Computed values

Compound & Symmetry & System & Method & Minimum optical phonon frequency ω$_{min}$ at the Γ point (imaginary modes negative) [1/cm] \\
\hline
ZrSSe & - & freestanding sheet, both in-plane lattice constants changed by +1% & PBEsol & 114.8 \\
CdPbO2 & - & sheet & MACE-MPA-0 (machine-learned potential) & 98.41 \\
ZrSnSe$_{4}$ & - & freestanding sheet, in the unit cell of ZrSnS$_{4}$ & MACE-MPA-0 (machine-learned potential) & 44.68 \\
ordered Mg$_{0.25}$Zn$_{0.75}$O & #25 & (001) in-plane biaxial strain of -3% & PBEsol & 78.07 \\
ordered TaSi$_{0.5}$Ge$_{0.5}$ & #25 & under uniaxial strain of +1% in the [010] direction & PET-OMAD-S (machine-learned potential) & 125.2 \\
RbAgO & #129 & - & revPBE+D3(BJ) & -55.63 \\
LaIn$_{2}$Sn & #123 & - & PBE & 39.80 \\
SnSiO4 & Cmmm & - & LDA+U & 135.8 \\